{"compound": "nitrogen on the oxygen site near the interface of a-Al₂O₃ on a-In₃GaZn₂O₈", "system": "2.4 Å into the amorphous In3GaZn2O8 from interface 1", "method": "r2SCAN meta-GGA", "remark": "one site in one model; a metastable level in HSE06; the glass itself may hold the carrier; includes a wider rearrangement of the stack; its depth differs with its charge; the same calculation in HSE06 missed its lab check", "(+5/+4) charge transition level above the VBM of amorphous In₃GaZn₂O₈ [eV]": 1.07}
{"compound": "N replacing O, plus added H, near the interface of an amorphous HfO₂ layer on amorphous In₃GaZn₂O₈", "system": "0.5 Å into the amorphous In3GaZn2O8 from interface 1", "method": "TASK", "remark": "one site in one model; the glass itself may hold the carrier; the passivant doesn't stay bonded at the defect; includes a wider rearrangement of the stack; the same calculation in HSE06 missed its lab check", "(+6/0) charge transition level above the VBM of amorphous In₃GaZn₂O₈ [eV]": 0.42}